DFT results

bare (110) surface of NiAl, ordered monolayer of the sulfonic acid C8H18O3S (R-SO3H → RSO3* + ½ H2, R = octyl) by optB88-vdW on rev-vdW-DF2 geometries (remark: this kind of calculation missed its lab check) → packing density with the lowest energy per molecule (out of 3.46 and 4.33) 4.33 molecules/nm²
bare Al(111), ordered monolayer of C6H6O (R-OH → RO* + ½ H2, R = phenyl) by rev-vdW-DF2 (remark: this kind of calculation missed its lab check) → packing density with the lowest energy per molecule (out of 3.63, 4.15 and 4.84) 4.84 molecules/nm²
adsorbate-free Pt(111) surface, ordered monolayer of the phosphonic acid C6H2F5O3P (R-PO(OH)2 → RPO3H* + ½ H2, R = pentafluorophenyl) by r2SCAN+rVV10 on rev-vdW-DF2 geometries (remark: this kind of calculation missed its lab check; at one density or more, includes a rearrangement of the surface) → packing density with the lowest energy per molecule (out of 3, 3.75 and 4.28) 3.75 molecules/nm²
bare rutile TiO2(110), ordered monolayer of the thiol C11H22S (R-SH → RS* + H*, R = undec-10-enyl, H* on a surface anion) by optB88-vdW on rev-vdW-DF2 geometries (remark: this kind of calculation missed its lab check; sensitive to the slab's thickness; at one density or more, not every molecule is bonded to the surface; at one density or more, protons moved, so the layer isn't quite the equation's product) → packing density with the lowest energy per molecule (out of 2.61, 3.49 and 5.23) 2.61 molecules/nm²
bare (100) surface of TiN, ordered monolayer of C6H6O (R-OH → RO* + ½ H2, R = phenyl) by optB88-vdW on rev-vdW-DF2 geometries (remark: this kind of calculation missed its lab check; at one density or more, a ring has leant over, and binds through its carbons) → packing density with the lowest energy per molecule (out of 3.2, 3.74 and 4.48) 3.20 molecules/nm²